First-principles data

Compound	Symmetry	System	Functional	Remark	Result	lab value
InGa5Sb6	P3m1	-	PET-OMat-S (machine-learned potential)	-	lowest zone-center optical phonon frequency (negative if imaginary) 25.43 cm-1	-
SiC	I212121	-	PBEsol	-	lowest zone-center optical phonon frequency (negative if imaginary) 223.5 cm-1	-
As4 Cd1 Ge2 Mg1	I-4, tetragonal	-	HSE06	-	lowest zone-center optical phonon frequency (negative if imaginary) 60.21 cm-1	-
antiperovskite Mn4N	-	-	PET-OMat-S (machine-learned potential)	-	lowest zone-center optical phonon frequency (negative if imaginary) 97.98 cm-1	-
Ba1 Cl6 La1 Na1	P3, trigonal	at the lattice parameters of NaBaLaBr6	PBEsol	-	lowest zone-center optical phonon frequency (negative if imaginary) 17.87 cm-1	-
Ba1 O3 Sn2	C2/c, monoclinic	-	PBEsol	-	lowest zone-center optical phonon frequency (negative if imaginary) 40.76 cm-1; average ε∞ 6.203; polarization-averaged long-wavelength refractive index 2.491	-
In3 La4 Pt1	Pmm2, orthorhombic	at the lattice parameters of La4NiIn3	MACE-MPA-0 (machine-learned potential)	-	lowest zone-center optical phonon frequency (negative if imaginary) 17.31 cm-1	-
Cu1 Nb3 Ru4	I4/mmm, tetragonal	-2.4% (001) biaxial strain	r²SCAN	-	lowest zone-center optical phonon frequency (negative if imaginary) 112.1 cm-1	-
LN-type ZnSnO3	-	+3% strain applied along the [1-100] axis	PBEsol	-	lowest zone-center optical phonon frequency (negative if imaginary) 106.2 cm-1	-
O1 Ta1	R-3m, rhombohedral	-	PET-MAD-S 1.6 (machine-learned potential)	-	lowest zone-center optical phonon frequency (negative if imaginary) 171.7 cm-1	-
Cu2BiAlOSe3	P1	-	PBEsol	doubtful: it relaxed to a cell whose proportions differ from the given one's by over 8%	lowest zone-center optical phonon frequency (negative if imaginary) 47.21 cm-1	-
Cd2SnSSe2	P3m1	on the lattice of Cd2ZnSSe2	PBEsol	-	lowest zone-center optical phonon frequency (negative if imaginary) -46.84 cm-1	-
Ge1 Mg1 O6 Sc2	P-3m1, trigonal	-	r²SCAN	-	lowest zone-center optical phonon frequency (negative if imaginary) 49.34 cm-1	-
Ca1 Cs2 F2 H2	I4/mmm, tetragonal	P = 2 GPa	optB88-vdW	-	lowest zone-center optical phonon frequency (negative if imaginary) 60.02 cm-1	-
MoNi3	P63/mmc	-	r²SCAN	-	lowest zone-center optical phonon frequency (negative if imaginary) 128.4 cm-1	-
Cu1 Hf2 Ir1	Fm-3m, cubic	at the lattice parameters of Hf2FeCu	HSE06	-	lowest zone-center optical phonon frequency (negative if imaginary) 74.73 cm-1	-
TlGeP	P3m1	-	PBEsol	-	lowest zone-center optical phonon frequency (negative if imaginary) 31.31 cm-1	-
Ba2PbSnSe3S	Pm	+1% uniaxial strain along [001]	PET-OMat-S (machine-learned potential)	-	lowest zone-center optical phonon frequency (negative if imaginary) 26.21 cm-1	-
In2 Rh1	P4/mmm, tetragonal	-	SevenNet-0 (machine-learned potential)	-	lowest zone-center optical phonon frequency (negative if imaginary) 51.25 cm-1	-
Be2 Cd1 S5 Zn2	R3m, rhombohedral	+3% (11-20) biaxial strain	HSE06	-	lowest zone-center optical phonon frequency (negative if imaginary) 45.67 cm-1	-
Cd1 Cu2 S4 Si1	Pmn21, orthorhombic	at the lattice parameters of MnCu2SiS4	HSE06	-	lowest zone-center optical phonon frequency (negative if imaginary) 51.63 cm-1	-
O1 Sc2 Ti1	P63/mmc, hexagonal	-	HSE06	-	lowest zone-center optical phonon frequency (negative if imaginary) 81.85 cm-1	-
Cu1 F6 O2	P-1, triclinic	P = 1 GPa	rVV10	-	lowest zone-center optical phonon frequency (negative if imaginary) 55.78 cm-1	-
In2Ga3As4Sb	R3m	on the lattice of In2Ga3P4Sb	PET-MAD-S 1.6 (machine-learned potential)	-	lowest zone-center optical phonon frequency (negative if imaginary) 32.11 cm-1	-
Be1 Cd2 S5 Zn2	Imm2, orthorhombic	-	r²SCAN	-	lowest zone-center optical phonon frequency (negative if imaginary) 44.31 cm-1; average ε∞ 5.422; polarization-averaged long-wavelength refractive index 2.329	-
Al1 Au4 Ca2 Ga1 Mg2	C222, orthorhombic	-1.5% (010) biaxial strain	r²SCAN	-	lowest zone-center optical phonon frequency (negative if imaginary) 43.64 cm-1	-
Ti4Te3Se	C2	-	PET-OMat-S (machine-learned potential)	-	lowest zone-center optical phonon frequency (negative if imaginary) 98.13 cm-1	-
Au5 Sc1	F-43m, cubic	-	HSE06	-	lowest zone-center optical phonon frequency (negative if imaginary) -34.39 cm-1	-
Te	P3121, trigonal	+1.5% [0001]/[1-100] shear strain	HSE06	-	lowest zone-center optical phonon frequency (negative if imaginary) 82.82 cm-1	-
titanite-type CaGe2O5	C2/c	-2% biaxial strain in the (001) plane	r²SCAN	-	lowest zone-center optical phonon frequency (negative if imaginary) 74.85 cm-1; average ε∞ 3.532; polarization-averaged long-wavelength refractive index 1.879	-
Al1 As2 B1	Pmm2, orthorhombic	-1.5% (001) biaxial strain	PBEsol	-	lowest zone-center optical phonon frequency (negative if imaginary) 58.58 cm-1	-
InGaSb2	R3m	-	PBEsol	-	lowest zone-center optical phonon frequency (negative if imaginary) 28.52 cm-1; average κL at 300 K 8.745 W m⁻¹ K⁻¹; phonon thermal conductivity perpendicular to the c-axis at 300 K 9.518 W m⁻¹ K⁻¹; κl,avg (300 K, no isotope scattering) 8.819 W m⁻¹ K⁻¹	Ga0.5In0.5Sb (alloy, F-43m): thermal conductivity 0.053 W/(cm K), or 5.3 W/(m K) (polycrystal, 300 K)